Computed values

Q: What does PBEsol ΔSCF on r2SCAN+rVV10 geometries give for a surface Al atom (bonded to 3 O, and to N of the adsorbate; 0.4 Å above the adsorbate-free surface's top heavy atom) beside intact adsorbed SiH3(NiPr2) on clean (0001)-oriented α-Al2O3 surface (at a coverage of 0.73/nm²) (remark: its lab check passed, but had no case like this; its calibration, in a metal, may not carry over; at best metastable, as a reacted form is lower)?
A: The core-level Al 2p3/2 binding energy (from the vacuum level of the adsorbate-free surface, calibrated to one measured line) is 78.14 eV.